Al1 Mn1 Pt1 in P6_3/mmc, #194, (0001)-oriented surface; RPBE; adsorption energy of O by RPBE 0.532 eV
Nb2 Ni1 Si2 in Immm, #71; RPBE (remark: −1.56 eV on another face); adsorption energy of O by RPBE -1.043 eV
PbCu2TeSe2 in Imm2, (101) surface; RPBE; adsorption energy of O by RPBE 1.34 eV; adsorption energy of CO by RPBE -0.43 eV; adsorption energy of O less that of CO by RPBE 1.77 eV
gadolinium nickelate in Pnma, #62, (100)-oriented surface, slab: large; RPBE; adsorption energy of O by RPBE 2.646 eV
Cu3Au-type La3In, (111)-oriented surface; RPBE; adsorption energy of O by RPBE -2.91 eV; adsorption energy of CO by RPBE -1.62 eV; adsorption energy of O less that of CO by RPBE -1.29 eV
enargite-type Cu3SbS4, (100)-oriented surface, slab: large; RPBE; adsorption energy of O by RPBE 1.73 eV
Bi2 La4 Te1 in I-42d, #122; RPBE (remark: −3.31 eV on another face); adsorption energy of O by RPBE -3.038 eV
Ca1 Dy3 Mn4 Si4 in P4mm, #99, (001)-oriented surface; RPBE; adsorption energy of O by RPBE -1.56 eV; adsorption energy of N by RPBE -1.21 eV; adsorption energy of N less that of O by RPBE 0.351 eV